Within PBEsol ΔSCF on r2SCAN+rVV10 geometries, a surface Co atom (bonded to 7 Si, and to S of the adsorbate; 0.3 Å below the adsorbate-free surface's top heavy atom) beside intact adsorbed BuSH on CoSi2(111) without adsorbates, its outer trilayer consisting of one Co plane between two Si planes (adsorbed at an areal density of 0.91/nm²) (remark: its lab check passed, but had no case like this) is found to have a XPS chemical shift of Co 2p3/2 from the substrate component of -0.15 eV.
A surface Co atom (bonded to 9 Co, and to N of the adsorbate; 0.2 Å above the adsorbate-free surface's top heavy atom; one of 2 alike) beside the adsorbed product of the step SiMe3* → SiMe2* + Me* (earlier: SiMe3(NMe2) dissociates at its bond to NMe2) on bare Co(0001) surface (adsorbed at an areal density of 1.19/nm²) was studied in RPBE ΔSCF on r2SCAN+rVV10 geometries (remark: its lab check passed, but had no case like this; the product may have lower forms; about the mean of a spin-split line), where its XPS chemical shift of Co 2p3/2 from the substrate component equals -0.11 eV.